At the r2SCAN+rVV10 level, a film of Au (111) on MgI<sub>2</sub> (0001), lattice match 2 (remark: this method failed a lab check: work of separation) shows a work of separation of 0.381 J/m². According to r2SCAN+rVV10 with HSE06 band edges, ML WSi<sub>2</sub>N<sub>4</sub> in contact with Sc (0001) (remark: this method failed a lab check: a barrier's change between two contacts, against spectra) has an electron barrier of 0.00837 eV and a hole barrier of 2.69 eV. According to r2SCAN with HSE06 band edges, the WSi<sub>2</sub>/InAs (110) interface (remark: this method failed a lab check: a barrier's change between two contacts on one III–V crystal; this method failed a lab check: a barrier's change between two nitrides or other such compounds on Si or Ge) has an electron barrier of -0.643 eV and a hole barrier of 0.892 eV. According to HSE06 + SOC, the junction between AlP and GaP<sub>1−x</sub>Sb<sub>x</sub> (x = 0.3125) (substrate: GaAs(001)) has an electron barrier from the first layer into the second of 0.649 eV, a hole barrier from the first layer into the second of -1.08 eV, a calculated first layer's gap of 1.89 eV and a calculated second layer's gap of 1.46 eV. At the r²SCAN level, Hf<sub>2</sub>Si in #140 shows a bulk modulus of 148 GPa. At the r²SCAN level, the (0001) surface plane of Lu<sub>2</sub>AgGa<sub>3</sub> in #156 shows a surface energy of 1.35 J/m2. According to HSE06 with r2SCAN's spin-orbit shift, a vertical In2Se3-oct/BiTeBr heterostructure of monolayers has a calculated lower sheet's gap of 1.41 eV and a calculated upper sheet's gap of 1.50 eV. At the r2SCAN+rVV10 level, a film of Cu<sub>3</sub>Au (110) on LaSn<sub>3</sub> (110) shows a work of separation of 2.22 J/m², a shortest distance across of 2.52 Å and a contact potential of 0.336 eV. At the r2SCAN+rVV10 with HSE06 band edges level, the Ta<sub>3</sub>B<sub>2</sub> (100)/TiO<sub>2</sub> (110) (P4<sub>2</sub>/mnm) interface (remark: this method failed a lab check: a barrier's change between two metals on one substrate) shows an electron barrier of 0.470 eV and a hole barrier of 2.90 eV. At the G0W0@r2SCAN level, sapphire (Al<sub>2</sub>O<sub>3</sub>) shows a calculated least direct gap by G0W0 with spin-orbit coupling of 9.64 eV and a calculated excess of the least direct gap over the band gap by G0W0 with spin-orbit coupling of 0.00 eV. According to r²SCAN, CsC9 in P6/mmm has a density of 2.76 g/cm³, an energy above competing phases of 19 meV/atom, a cohesive energy of 6.97 eV/atom and a states at Fermi level of 0.21 per eV per atom. According to r2SCAN+rVV10, ML GaSe in contact with TiS<sub>2</sub> has a unrelaxed work of separation of 0.239 J/m², a spacing of 3.40 Å, a work function of the contact of 5.98 eV and a change of vacuum level on adding the sheet of -0.272 eV.